{"formula": "Br3 N1 Pu2", "sg": "C2/m", "xc": "r²SCAN+rVV10 shifted to the HSE06 gap", "b-axis refractive index at 589 nm": 2.02, "refractive index n for 589 nm light polarised nearly normal to the b–c plane": 2.21, "n(589 nm) at 3° from c": 2.37}
{"formula": "C1 Cs1 N2 Rb1", "sg": "Cm", "xc": "r²SCAN shifted to the HSE06 gap", "b-axis refractive index at 589 nm": 1.64, "refractive index at 589 nm for light polarized at 27° to a": 1.66, "n(589 nm) at 45° from c": 2.04}
{"formula": "Cl1 Cs1 I2 Mn1", "sg": "P4/mmm", "xc": "r²SCAN+U+rVV10 shifted to the HSE06 gap", "n(E ⊥ c) at 589 nm": 2.10, "refractive index for 589 nm light polarised parallel to the c-axis": 1.97}
{"formula": "Ga1 P1 Se4", "sg": "P21/c", "xc": "r²SCAN+rVV10 shifted to the HSE06 gap", "refractive index at 589 nm for light polarized at 61° to a": 2.65, "b-axis refractive index at 589 nm": 2.72, "n(589 nm) at 21° from c": 2.81}
{"formula": "P2-sodium cobalt oxide", "xc": "r²SCAN+U shifted to the HSE06 gap", "n(E ⊥ c) at 589 nm": 2.29, "refractive index for 589 nm light polarised parallel to the c-axis": 2.03}
{"formula": "C2 Hg1 Na2 O6", "sg": "R-3", "xc": "r²SCAN shifted to the HSE06 gap", "n(E ⊥ c) at 589 nm": 1.82, "refractive index for 589 nm light polarised parallel to the c-axis": 1.63}
{"formula": "Ag2 As1 K4 P1", "sg": "Amm2", "xc": "r²SCAN+rVV10 shifted to the HSE06 gap", "refractive index n along [100] at λ = 589 nm": 3.54, "b-axis refractive index at 589 nm": 2.60, "refractive index for 589 nm light polarised parallel to the c-axis": 3.21}
{"formula": "PbCo2SbO6", "sg": "R3", "xc": "r²SCAN+U shifted to the HSE06 gap", "n(E ⊥ c) at 589 nm": 2.20, "refractive index for 589 nm light polarised parallel to the c-axis": 2.17}
{"formula": "K1 Nd1 O3 Pd1", "sg": "C2/m", "xc": "r²SCAN shifted to the HSE06 gap", "n(589 nm) at 3° from c": 2.03, "refractive index n for 589 nm light polarised nearly normal to the b–c plane": 2.29, "b-axis refractive index at 589 nm": 2.41}
{"formula": "Ca1 Ir1 P2 Rh1", "sg": "P3221", "xc": "r²SCAN shifted to the HSE06 gap", "n(E ⊥ c) at 589 nm": 4.33, "refractive index for 589 nm light polarised parallel to the c-axis": 3.14}
{"formula": "KPuF4", "sg": "P4/mmm", "xc": "r²SCAN shifted to the HSE06 gap", "n(E ⊥ c) at 589 nm": 1.53, "refractive index for 589 nm light polarised parallel to the c-axis": 1.49}
{"formula": "Br4 I3 Se1 V3", "sg": "P1", "xc": "r²SCAN+U+rVV10 shifted to the HSE06 gap", "refractive index at 589 nm for light polarized at 49° to a": 2.26, "n (λ = 589 nm, E at 22° to b)": 2.53, "refractive index at 589 nm for light polarized at 42° to a": 2.53}